Computed values

| Compound | Case | Method | Remark | Standard reduction potential on the SHE scale [V] |
|---|---|---|---|---|
| reduction [Sn(HPO$_{4}$)(OH)$_{3}$(H$_{2}$O)$_{2}$]⁻ + 2 H⁺ + 2 e⁻ → [Sn(HPO$_{4}$)(OH)(H$_{2}$O)]⁻ + 3 H$_{2}$O in aqueous solution | ligand, in any protonation state: phosphate | ωB97M-V/SMD//B3LYP-D4 with no outer waters | this method missed its lab check; the method's mean absolute error on like measurements is 0.49 V | 0.32 |
| aqueous half-reaction [Fe(C10H12N2O8)(H2O)]⁻ + e⁻ ⇌ [Fe(C10H12N2O8)]²⁻ + H2O | ligand, in any protonation state: ethylenediaminetetraacetate | ωB97M-V/SMD//B3LYP-D4 with no outer waters and a literature proton hydration energy | this method missed its lab check; the method's mean absolute error on like measurements is 0.49 V | 0.33 |
| aqueous half-reaction [Cu(NO3)3(H2O)3]⁻ + e⁻ ⇌ [Cu(NO3)3(H2O)]²⁻ + 2 H2O | ligand, in any protonation state: nitrate | PBE0-D3(BJ)/SMD//B3LYP-D4 with 12 explicit outer waters | the method's mean absolute error on like measurements is 0.19 V | 0.16 |
| [Ni(NH$_{3}$)(H$_{2}$O)$_{5}$]³⁺/[Ni(NH$_{3}$)(H$_{2}$O)$_{5}$]²⁺ redox couple in water | - | LC-ωPBE-D3(BJ)/SMD//B3LYP-D4 with no outer waters and a literature proton hydration energy | the same calculation in ωB97M-V/SMD missed its lab check; the method's mean absolute error on like measurements is 0.44 V | 3.15 |
| reduction [GeF(OH)$_{4}$]⁻ + 2 H⁺ + 2 e⁻ → [GeF(OH)$_{2}$]⁻ + 2 H$_{2}$O in aqueous solution | - | ωB97M-V/SMD//B3LYP-D4 with 12 explicit outer waters | the method's mean absolute error on like measurements is 0.19 V | -0.18 |